Within DFT-r2SCAN, a near-interface Si dangling bond with two Si and one O back-bonds at SiO$_{2}$ on Si-strained Si$_{0.75}$Ge$_{0.25}$(001) (0.7 Å into the Si0.75Ge0.25 from interface 2, total charge +1, reaction: Si-H → bare Si + H on a nearby anion) (remark: one path at one site in one model; the same calculation in HSE06 missed its lab check) is found to have an energy of the transition state relative to the neutral passivated site alone and a hole at the valence edge of Si0.75Ge0.25 of 2.13 eV.